DFT results

DFT (r2SCAN) run on Ba2LaTaO6 [R-3], -1.5% biaxial strain in the (11-20) plane, other dimensions held (remark: doubtful: the cells may differ in a second way, such as a distortion that only some of them made, so their differences needn't come from the stated change) finished: mean electron effective mass = 0.76 m_e
DFT (PBEsol) run on ordered Sn0.5Ge0.5O2 [#65] finished: mean electron effective mass = 0.19 m_e
revTPSS run on SrGe3Te4 [#6] (remark: doubtful) finished: mean electron effective mass = 0.25 m_e
rVV10 run on C12H4I4Te2S4 [P-1] (remark: doubtful) finished: mean electron effective mass = 0.87 m_e
DFT (r2SCAN) run on ordered Sc0.25In0.25Al0.5N [#123] finished: mean electron effective mass = 0.34 m_e
hybrid DFT (HSE06) run on Mg3Cd3S4Se2 [P3m1], +3% biaxial strain in the (0001) plane finished: mean electron effective mass = 0.20 m_e
DFT (r2SCAN) run on cadmium metastannate [#155], cell parameters taken from ZnSnO3 finished: mean electron effective mass = 0.24 m_e
BEEF-vdW run on platinum tetrafluoride [#109], ε_[110] = +1.5%, uniaxial (remark: doubtful: the cells may differ in a second way, such as a distortion that only some of them made, so their differences needn't come from the stated change) finished: mean electron effective mass = 4.37 m_e
r2SCAN+rVV10 run on wurtzite magnesium telluride [#186] finished: mean electron effective mass = 0.19 m_e
HLE17 run on BiNO2F6 [#65] (remark: doubtful) finished: mean electron effective mass = 8.04 m_e
DFT (PBEsol) run on ordered Cd0.375Zn0.625S0.75Se0.25 [#156] finished: mean electron effective mass = 0.13 m_e
MN15-L run on nitrogen [#194] finished: mean electron effective mass = 1.78 m_e
DFT (PBEsol) run on Mg2LaTaO6 [#148], ε_[11-20] = +2%, uniaxial finished: mean electron effective mass = 0.94 m_e
TPSS run on KAu2P [#122], ε_biax = -1.5% in the (001) plane (remark: doubtful) finished: mean electron effective mass = 0.40 m_e
DFT (r2SCAN) run on HgSnSe [#160] finished: mean electron effective mass = 0.58 m_e
hybrid DFT (HSE06) run on LaYO2Te [#107], ε_biax = -1.6% in the (001) plane finished: mean electron effective mass = 2.89 m_e